DFT results

- TlGeSbBr₆ (space group P312, #149), neutral missing Br atom, 27-atom cell: GGA-PBEsol average outward displacement of the defect's nearest neighbors -0.234 Å, maximum atomic displacement in the host lattice 0.398 Å
- CaMnSb₂ (space group P4/nmm, #129), neutral missing Sb atom (8-fold site), 32-atom cell: r2SCAN meta-GGA (remark: not the ground state) average outward displacement of the defect's nearest neighbors -0.038 Å, maximum atomic displacement in the host lattice 0.090 Å
- strontium zirconate (SrZrO₃) (space group C2/m, #12), neutral missing Sr atom, 40-atom cell: GGA-PBEsol average outward displacement of the defect's nearest neighbors 0.206 Å, maximum atomic displacement in the host lattice 0.604 Å
- GeSi₇C₇Sn (space group Cm, #8), neutral Ge-on-Si antisite defect (site 5 of 7), 48-atom cell: r2SCAN meta-GGA average outward displacement of the defect's nearest neighbors 0.072 Å, maximum atomic displacement in the host lattice 0.080 Å
- In₂GaAlP₄ (space group P3m1, #156), neutral Al-on-In antisite defect (site 1 of 2), 32-atom cell: r2SCAN meta-GGA average outward displacement of the defect's nearest neighbors -0.131 Å, maximum atomic displacement in the host lattice 0.148 Å
- In4AlP3As2 (space group Imm2), neutral Al-on-P antisite (next to 4 In), 30-atom cell: r2SCAN meta-GGA average outward displacement of the defect's nearest neighbors 0.069 Å, maximum atomic displacement in the host lattice 0.145 Å
- Ca2Pt4CuGe3 (space group P-4m2), neutral Ge vacancy (5-fold site), 30-atom cell: r2SCAN meta-GGA average outward displacement of the defect's nearest neighbors -0.398 Å, maximum atomic displacement in the host lattice 1.282 Å
- RuRh₃ (space group Pm3̄m, #221), neutral missing Ru atom, 32-atom cell: r2SCAN meta-GGA average outward displacement of the defect's nearest neighbors -0.001 Å, maximum atomic displacement in the host lattice 0.002 Å